Simulation summary

At the PBEsol+SOC level, pyrite-type ruthenium dioxide (at 6 GPa) shows a density of states within about 0.4 eV of the Fermi level of 0.528 states/eV per atom.
According to RPBE, ordered PtGe0.125Si0.875 in Cm (on the lattice of Ni8GeSi7) has a density of states within about 0.4 eV of the Fermi level of 0.211 states/eV per atom.
At the r2SCAN level, ordered Co2Si0.25Ge0.75 in P-6m2 (at 2.5 GPa) shows a density of states within about 0.4 eV of the Fermi level of 0.965 states/eV per atom.
According to PBEsol, TiWO4 in P2/c (remark: doubtful: the average over energy may be far from the value at the Fermi level itself, and can even change the other way) has a density of states within about 0.4 eV of the Fermi level of 0.328 states/eV per atom.
According to PBE, Ti2Ta2VZrC6 in P3m1 (-1% biaxial strain in the (0001) plane) has a density of states within about 0.4 eV of the Fermi level of 0.307 states/eV per atom.
At the PBEsol level, Co2Ni2SiGe in Pm (+0.75% uniaxial strain along [001]) shows a density of states within about 0.4 eV of the Fermi level of 0.752 states/eV per atom, an energy relative to the unstrained cell of 0.452 meV/atom and a uniaxial stress, positive in tension of 1.690 GPa.
According to PBE, Co3IrRu3 in P3m1 (-3% uniaxial strain along [0001], other dimensions held) has a density of states within about 0.4 eV of the Fermi level of 1.096 states/eV per atom, a spin polarisation near the Fermi level of -12.85 %, a largest spin moment on one atom of 1.678 μB and a uniaxial stress, positive in tension of -15.26 GPa.
At the r2SCAN level, HfWNb2O8 in C2/m shows a density of states within about 0.4 eV of the Fermi level of 0.495 states/eV per atom.
According to MS2, SnHfGa2Cu2O8 in Imm2 (on the lattice of Cu2In2HfSnO8) has a density of states within about 0.4 eV of the Fermi level of 0.235 states/eV per atom, a spin polarisation near the Fermi level of -64.61 % and a largest spin moment on one atom of 0.318 μB.
According to PBE, Pt7Co6Fe in P4/mmm (at 2.5 GPa) has a density of states within about 0.4 eV of the Fermi level of 1.121 states/eV per atom, a spin polarisation near the Fermi level of -58.67 % and a largest spin moment on one atom of 2.963 μB.
At the PW91 level, VTl2CS in P-6m2 (no spin) shows a density of states within about 0.4 eV of the Fermi level of 0.645 states/eV per atom and an energy relative to the ferromagnetic start of 78.05 meV per V atom.
At the PBEsol level, HfVO4 in Pc (-2% biaxial strain in the (001) plane) shows a density of states within about 0.4 eV of the Fermi level of 0.345 states/eV per atom, a spin polarisation near the Fermi level of 96.47 %, a largest spin moment on one atom of 0.744 μB, an energy relative to the unstrained cell of 10.14 meV/atom and a mean in-plane stress, positive in tension of -7.683 GPa.
According to PBEsol, diniobium carbide in Fd-3m has a density of states within about 0.4 eV of the Fermi level of 0.721 states/eV per atom.
According to PBEsol, ordered Co2Si0.75Ge0.25 in Pm (-3% uniaxial strain along [010], other dimensions held) (remark: doubtful: the average over energy may be far from the value at the Fermi level itself, and can even change the other way) has a density of states within about 0.4 eV of the Fermi level of 0.969 states/eV per atom.
At the LDA level, NbMo2TiS8 in P3m1 (-3% uniaxial strain along [1-100], other dimensions held) shows a density of states within about 0.4 eV of the Fermi level of 0.297 states/eV per atom.
According to WC, In6Ag4Rb in P-6m2 (at 8 GPa) has a density of states within about 0.4 eV of the Fermi level of 0.297 states/eV per atom.
At the PBEsol level, HfNb3N4 in Cm shows a density of states within about 0.4 eV of the Fermi level of 0.318 states/eV per atom.
At the PBE level, ReMoO6 in P6/mmm (+1% biaxial strain in the (10-10) plane) (remark: doubtful) shows a density of states within about 0.4 eV of the Fermi level of 0.235 states/eV per atom.
According to PBEsol, Ni4Pt3IrSi8 in Pm (-0.8% uniaxial strain along [100]) has a density of states within about 0.4 eV of the Fermi level of 0.267 states/eV per atom, an energy relative to the unstrained cell of 0.656 meV/atom and a uniaxial stress, positive in tension of -1.966 GPa.
According to r2SCAN, Ti2NbCo9 in Cmmm (+3.6% uniaxial strain along [100], other dimensions held) has a density of states within about 0.4 eV of the Fermi level of 1.143 states/eV per atom, an energy relative to the unstrained cell of 17.80 meV/atom and a uniaxial stress, positive in tension of 13.93 GPa.
At the revTPSS level, Co9NbTa2 in P-3m1 (at 7.5 GPa) shows a density of states within about 0.4 eV of the Fermi level of 0.894 states/eV per atom.
At the LDA level, Ta2WMoSe8 in P3m1 shows a density of states within about 0.4 eV of the Fermi level of 0.360 states/eV per atom.
At the PBE level, Re3O4 in R-3m shows a density of states within about 0.4 eV of the Fermi level of 0.447 states/eV per atom.
At the PBE level, PtTiSi in Pnma (on the lattice of TiCoSi) shows a density of states within about 0.4 eV of the Fermi level of 0.359 states/eV per atom.
According to PBEsol, LuMo6S8 in R-3 (-1.2% biaxial strain in the (0001) plane) (remark: doubtful) has a density of states within about 0.4 eV of the Fermi level of 0.266 states/eV per atom.
According to PBE, WTiV2O8 in C2/m (+3% uniaxial strain along [100]) has a density of states within about 0.4 eV of the Fermi level of 0.507 states/eV per atom, a spin polarisation near the Fermi level of 72.38 %, a largest spin moment on one atom of 1.504 μB, an energy relative to the unstrained cell of 4.320 meV/atom and a uniaxial stress, positive in tension of 4.627 GPa.
At the PBEsol level, NbHf2Sr3O9 in P4/mmm (remark: doubtful) shows a density of states within about 0.4 eV of the Fermi level of 0.148 states/eV per atom.
At the PBE level, VHfN2 in Pmmn (Pmm2 order with 50% unlike pairs) shows a density of states within about 0.4 eV of the Fermi level of 0.487 states/eV per atom and an energy relative to the P-6m2 order of -80.53 meV/atom.
According to LDA, TaTi3O8 in P2/m (remark: doubtful) has a density of states within about 0.4 eV of the Fermi level of 0.374 states/eV per atom and a spin polarisation near the Fermi level of 20.33 %.
According to LDA (VWN), lithium iron nitride in Ibam has a density of states within about 0.4 eV of the Fermi level of 0.425 states/eV per atom, a spin polarisation near the Fermi level of -13.24 % and a largest spin moment on one atom of 0.250 μB.
According to PBE+D3(BJ), ordered WSe0.25Te1.75 in Pm (+3% biaxial strain in the (001) plane) has a density of states within about 0.4 eV of the Fermi level of 0.329 states/eV per atom, an energy relative to the unstrained cell of 21.89 meV/atom and a mean in-plane stress, positive in tension of 4.682 GPa.
According to PBEsol, GaPtMn2 in Pmmm (+1% uniaxial strain along [010]) has a density of states within about 0.4 eV of the Fermi level of 0.792 states/eV per atom, a largest spin moment on one atom of 3.068 μB, an energy relative to the unstrained cell of 0.558 meV/atom and a uniaxial stress, positive in tension of 1.450 GPa.